Calculated properties

Cs2SeF2Br2Cl2 (Fmmm) by r2SCAN+D3(BJ)-ATM (remark: doubtful: the cell and its end members may not have kept one structure) -> alloy formation enthalpy from the I4/mmm parent compounds Cs₂SeF₂Cl₄ and Cs₂SeF₂Br₄ -0.839 meV/atom